Simulation summary

## Ge, (In(Ge)–Sb(Ge)) defect complex, at the measured lattice, charge 0, atom: Sb with 3 Ge at 2.60 Å and 1 In at 2.74 Å, part of the defect
HSE06 ΔSCF on r2SCAN geometries results
remark: such values missed their lab check, which had only other elements; one k-point can split like atoms by about 0.3 eV
Sb 3d core-level shift with respect to Sb_Ge in the +1 charge state: -0.55 eV